Simulation summary

We ran r2SCAN meta-GGA on Ag3PdF8 (R-3m, no. 166) and found that its average spin moment per Ag atom including induced moments is 0.26 μB.

We ran r2SCAN meta-GGA on SrAsH (R3m, no. 160) and found that its shear modulus G is 23.3 GPa, its modulus of elasticity is 57.8 GPa, its transverse contraction ratio is 0.24, its volumetric mass density is 4.05 g/cc, its bulk modulus −V(∂P/∂V) is 36.5 GPa and its universal anisotropy is 0.74.

We ran r2SCAN meta-GGA on Ca2AgAu4Ge3 (P-4m2, no. 115) and found that its λ_dip (reflectance) is 740 nm and its reflectivity at the bottom of the spectral dip is 54 %.

When ScZr2Co9 (R-3m, no. 166) is calculated with r2SCAN meta-GGA, the electric field gradient V_zz at Sc is 3.02 ×10²¹ V/m², the η_Q(Sc) is 0.00, the unsigned quadrupole coupling constant (QCC) of Sc is 16.1 MHz, the highest Sc NQR frequency is 3.45 MHz, the electric field gradient V_zz at Zr is 2.52 ×10²¹ V/m² and the η_Q(Zr) is 0.00.

We ran r2SCAN+rVV10 on C4H4N6O4 (P21/c, no. 14) and found that its mean Bader effective charge Q_B of C is 1.13 e, its mean Bader effective charge Q_B of H is 0.51 e, its mean Bader effective charge Q_B of O is -0.51 e and its mean Bader effective charge Q_B of N is -0.75 e.

When Mn2AsTe2 (R-3m, no. 166) is calculated with r2SCAN + SOC, the magnetic anisotropy energy density is 0.24 MJ/m³, the E_MAE is 0.086 meV per magnetic atom, the magnetocrystalline anisotropy field μ₀H_A is 0.82 T, the dimensionless magnetic hardness (κ) is 0.75, the upper limit of the energy product is 107 kJ/m³ and the spin contribution to the magnetization is 0.73 T.

When ScRu4Sn6 (I-42m, no. 121) is calculated with r2SCAN meta-GGA, the Fermi-level DOS projected onto Sc 3d orbitals (per eV per Sc atom) is 0.81, the Fermi-level DOS projected onto Ru 4d orbitals (per eV per Ru atom) is 0.92, the Fermi-level DOS projected onto Sn 5s orbitals (per eV per Sn atom) is 0.032 and the Fermi-level DOS projected onto Sn 5p orbitals (per eV per Sn atom) is 0.36.

When C16H11N4O3Re (P-1, no. 2) is calculated with r2SCAN+rVV10, the average Bader volume of Re is 13.6 Å³, the average Bader volume of C is 10.7 Å³, the average Bader volume of O is 19.3 Å³, the average Bader volume of N is 13.2 Å³ and the average Bader volume of H is 6.0 Å³.